When the recoil ejection of OSiF2(OH) from the surface of α-cristobalite SiO2(101) with 4.9 F per nm², further modified by adding HF (3.7 per nm²) (single trajectory, recoil energy 12.48 eV, whole OSiF2(OH) group kicked along the outward surface normal, 1 O–Si bond to the surface, group's O atom 2.60 Å below the topmost atom, 1.63 nm² cell, 0 K) is calculated with r2SCAN molecular dynamics, the z(152.47 fs) − z(0) for OSiF2(OH) is 3.50 Å, the z(195.97 fs) − z(0) for OSiF2(OH) is 4.01 Å and the z(248.18 fs) − z(0) for OSiF2(OH) is 4.50 Å.